First-principles data

At the PBEsol level, CuNi₆Ta in P6̄m2 shows a bulk modulus B0 of 228 GPa.